At the harmonic transition-state theory on r²SCAN+rVV10//rev-vdW-DF2 level, the reaction Cu(acac)2* → Cu(acac)* + acac* on Al-terminated θ-CuAl2(001) precovered with 3.8 CH3 per nm² (1.83 nm² cell, acac: acetylacetonate) (remark: the same calculation in rev-vdW-DF2 missed its lab check on clean surfaces' barriers; the surface itself rearranges; an adsorbed state may be short-lived; it may split as it lands; the search may have missed a lower arrangement of the layer; may be too fast, as any rise to the separated fragments isn't counted) shows a log10 of the forward rate constant in s⁻¹ (200 °C) of 7.5, a log10 of the forward rate constant in s⁻¹ (300 °C) of 8.4 and a log10 of the forward rate constant in s⁻¹ (400 °C) of 9.1.

According to RPBE//r²SCAN+rVV10, the reaction CH3(g) + H* → CH4(g) (abstraction by a radical) at a surface C atom on diamond(110) covered with H (surface cell area 1.07 nm²) (remark: not checked against measurements) has an adsorption energy before reaction (negative if bound) of 0.07 eV, a reaction energy (from the separated reactants to the separated products) of -0.65 eV, a reaction energy (from the separated reactants to the adsorbed products, before desorption) of -0.58 eV and a desorption energy of the gaseous product of -0.07 eV.

According to ωB97X-D3(BJ), Sc(NH$_{2}$)$_{2}$Br + NH$_{3}$ → Sc(NH$_{2}$)$_{3}$ + HBr (gas-phase protonolysis) has a Sc-Br distance (reacting bond in the first reactant) of 2.48 Å, a Sc-Br Mayer bond order (reacting bond in the first reactant) of 0.94, a Hirshfeld charge on the Sc in the first reactant of 0.71 e, a H-N distance (reacting bond in the second reactant) of 1.01 Å and a H-N Mayer bond order (reacting bond in the second reactant) of 1.00.

At the transition-state theory on ωB97M-V//r²SCAN+rVV10 level, the ligand transfer F* + SiHCl(CH3)2 → H* + SiFCl(CH3)2, which hands H to a top Al atom (originally bonded to 5 F) on α-AlF$_{3}$(01$\bar{1}$2) (CN = 5 site) (surface unit cell of 1.92 nm²) (remark: r2SCAN+rVV10 missed its lab check on barriers; a lower path may exist) shows a log10 of the rate of crossing the barrier in s⁻¹ (from the gas at 1 Torr, per free site, 150 °C) of -12.4, a log10 of the rate of crossing the barrier in s⁻¹ (from the gas at 1 Torr, per free site, 250 °C) of -10.1, a log10 of the rate of crossing the barrier in s⁻¹ (from the gas at 1 Torr, per free site, 350 °C) of -8.5, a log10 of the rate constant of crossing the barrier in s⁻¹ (from the adsorbed state, 150 °C) of -11.2, a log10 of the rate constant of crossing the barrier in s⁻¹ (from the adsorbed state, 250 °C) of -6.7 and a log10 of the rate constant of crossing the barrier in s⁻¹ (from the adsorbed state, 350 °C) of -3.7.